Simulation summary

aqueous [V(OH)3(H2O)3], octahedral, triplet
functional: B3LYP-D4/C-PCM with 12 explicit outer waters
mean V–OH bond distance: 1.942 angstrom
d_avg(V–OH₂): 2.158 angstrom
average number of HBs donated to the outer solvating waters: 6.5
average number of solute–outer water hydrogen bonds with the solute as acceptor: 5.5